DFT results

compound; symmetry; system; theory; share of the mode's kinetic energy (on the defect's H)
2H-MoS2; P63/mmc; vacancy–H complex (V_S–H_i), 2H polytype, at the measured lattice, charge +1, C3v symmetry, local vibrational mode: the 2nd highest of 2, 2-fold degenerate; r2SCAN; 0.99